{"formula": "plumbous oxide", "sg": "P6₃mc", "case": "Bi incorporated on the Pb sublattice (Bi_Pb) (site 2 of 2), 1 in 16", "xc": "r2SCAN+rVV10", "lattice constant a [Å]": 3.983, "lattice constant c [Å]": 12.10, "mean distance from the doped site to its 4 nearest neighbours [Å]": 2.199, "change in volume per atom [%]": -0.743}